1. C₇Br₅N (space group Pc): rVV10 min. optical phonon freq. at Γ (imag. as negative) 14.84 cm⁻¹
2. C₅Cl₂BrI₂N (space group P2₁/c): rVV10 min. optical phonon freq. at Γ (imag. as negative) 16.06 cm⁻¹
3. Ni₆Hf₂B (space group Fm-3m): PET-OMat-S (machine-learned potential) min. optical phonon freq. at Γ (imag. as negative) 41.07 cm⁻¹
4. SnH3Br (space group Cmc21): r2SCAN+D3(BJ) min. optical phonon freq. at Γ (imag. as negative) 30.56 cm⁻¹
5. Pt₃Pd₃V₂ (space group Pmmm): DFT (PBEsol) min. optical phonon freq. at Γ (imag. as negative) 85.97 cm⁻¹
6. CaSbSe2F (space group P4/nmm): PET-MAD-S 1.6+D3(BJ) (machine-learned potential) min. optical phonon freq. at Γ (imag. as negative) -81.51 cm⁻¹
7. Cd₃Hg₂S₃Se₂ (space group Imm2): MACE-MPA-0 (machine-learned potential) min. optical phonon freq. at Γ (imag. as negative) 21.67 cm⁻¹
8. Mo₇Zr (space group P4/mmm): PET-MAD-S 1.6 (machine-learned potential) min. optical phonon freq. at Γ (imag. as negative) 124.3 cm⁻¹